First-principles data

Crystal	Case	Functional	Remark	Energy difference ΔE (two hydroxyls minus intact molecule) [eV]
one extra water molecule, undissociated or as two hydroxyl groups, in amorphous In-Zn oxide with In:Zn = 2:1	void-adjacent site average	HISS	a learned potential made the glass; not checked against measurements, and a related check on crystals missed	-0.72